DFT results

- amorphous Al$_{2}$O$_{3}$ surface at a coverage of 7.2 F atoms per nm², surface Al atom (bonded to 4 O and F, and to O of the adsorbate; 1.7 Å below the adsorbate-free surface's top heavy atom) beside intact adsorbed HCOOH, coverage 0.90 × 10¹⁴ cm⁻²: HSE06 ΔSCF on r2SCAN+rVV10 geometries (remark: its lab check passed, but had no case like this; one small patch, and a learned potential made the glass; the surface is metastable, as it has a lower form) XPS chemical shift of Al 2p3/2 from the substrate component 0.75 eV